{"compound": "Pb2ZnSSe2", "space_group": "Imm2", "method": "GGA-PBEsol", "remark": "without LO-TO splitting", "highest zone-center phonon [cm⁻¹]": 274}
{"compound": "Y2RhSi", "space_group": "Amm2", "method": "r²SCAN", "remark": "without LO-TO splitting", "highest zone-center phonon [cm⁻¹]": 307}
{"compound": "monoclinic Ge2P3N", "space_group": "#4", "method": "r²SCAN", "formation energy [eV per atom]": 0.18}
{"compound": "AuGaO2", "space_group": "R-3m", "system": "at 5 GPa", "method": "MACE-MPA-0 (machine-learned potential)", "volume [Å³ per atom]": 12.2}